single Cu adatom on C-covered Ru(0001) (θ_C = 0.25 ML) | DFT-PBEsol (remark: not checked against measurements; the added element's arrangement is assumed) | activation energy for adatom hopping along the easiest direction: 0.307 eV